Crystal  Symmetry  Method  Remark  ΔH_mix relative to Zr2Si2TeSe (P4mm) and Zr2Ge2TeSe (P4mm) [meV per atom]
Zr2SiGeTeSe  Pmm2  SG4  doubtful: it relaxed to a cell whose proportions differ from the given one's by over 8%  4.331